Crystal	Symmetry	System	Functional	Remark	Result
LiRhSe2	P-3m1, no. 164	-	r2SCAN	doubtful: the k-mesh, or the interpolation on it, may be too coarse	real part of the complex refractive index at 589 nm 3.711; Im(ñ) at 193 nm 1.700
Sc4InC2S	P-6m2, no. 187	Zn on the In site, 1 in every 4 substituted	r2SCAN+SOC	-	substitutional energy 1.13 eV
MnPdNi4	F-43m	neutral Pd vacancy, 24-atom cell	r2SCAN	-	average DOS within approximately ±0.4 eV of the Fermi level 1.125 states/eV per atom; electron spin polarization in an energy window around E_F -64.55 %; cell spin magnetic moment 26.79 μB; maximum site-projected spin moment 4.110 μB
Sc2SiSe	Cmcm, no. 63	(0 0 1) face, film 7.4 angstroms in thickness	r2SCAN	-	computed bandgap energy 0.00 eV